DFT results

- CaMnCl6 (calcium manganese chloride) (C2, monoclinic), 2D slab, 2 monolayers: BEEF-vdW CBM depth below vacuum 6.6 eV
- Zr2Pt2GaSb (zirconium platinum gallium antimonide) (Fdd2, orthorhombic), Bi-on-Sb substitution (Bi_Sb), 1 in every 4 substituted: HSE06 calculated widest band gap in the vicinity of the Fermi level 1.382 eV, calculated E_LUMO − E_HOMO 1.382 eV
- dizirconium silicide (P-62m, hexagonal), (10-10) surface plane, 6.3 Å thick film: r2SCAN work function φ 3.7 eV
- Sr4SnP (strontium tin phosphide) (P4/mmm, tetragonal), (101) surface plane, 13.1 Å thick film: MS-B86bl work function φ 1.8 eV
- Ta8Ag (I4/mmm), (100) surface, 9.6 Å film: MS-PBEl D(E) averaged from about 0.2 eV below to about 0.2 eV above EF 1.026 states/eV per atom
- CoAgCu intermetallic (C2/m, monoclinic), (110) surface plane, 10.1 Å thick film: HSE06 (remark: doubtful: the cells may be in different spin or electronic states, so their differences needn't come from the stated change) net magnetization 0.7 μ_B/atom
- PtAg2Cu4 (R3m), (11-20) surface, 4.1 Å film: HISS D(E) averaged from about 0.2 eV below to about 0.2 eV above EF 0.346 states/eV per atom
- MgPtCuIn intermetallic (F-43m, cubic), Ni-on-Cu substitution (Ni_Cu), 1 in every 8 substituted: r²SCAN+rVV10 D(E) averaged from about 0.4 eV below to about 0.4 eV above EF 0.306 states/eV per atom